Simulation summary

We ran r2SCAN+rVV10 on orthorhombic PdZnIn (Pnma) and found that its V/N is 17 Å³ per atom. We ran r2SCAN meta-GGA on a (0001)-oriented surface of 27R-carborundum (remark: may be polar) and found that its surface energy σ is 4.3 J/m^2. When SiC (hexagonal, P63mc) is measured, the mean surface energy is 3 J/m². When a (211)-oriented surface of CuAl2-type dimanganese boride is calculated with RPBE, the RPBE-calculated hydrogen adsorption energy ΔE_H* is -0.64 eV, the ΔE_ads(OH) at the RPBE level is -0.67 eV and the DFT-RPBE adsorption energy of atomic hydrogen minus that of OH is 0.03 eV. When CuMg2GaS4 (Pmn21) is calculated with r2SCAN meta-GGA, the modulus of rigidity is 26 GPa and the Young modulus is 69 GPa. We ran r2SCAN meta-GGA on a (0001)-oriented surface of hexagonal Zr4TlC3 (P6_3/mmc) and found that its surface energy σ is 1.7 J/m^2. We ran HSE06 hybrid DFT on orthorhombic ZnAl2GeN4 (Pmn2_1) and found that its calculated VBM–CBM gap is 4.4 eV. We ran r2SCAN meta-GGA on orthorhombic Cs12MnIr3F28 (Immm) and found that its crystallographic density Dx is 5.11 g cm⁻³, its formation energy with respect to competing phases is 1 meV/atom and its E_coh is 3.94 eV atom⁻¹. We ran r2SCAN meta-GGA on orthorhombic Nb4SiTe4 (Pbam) and found that its V/N is 28 Å³ per atom.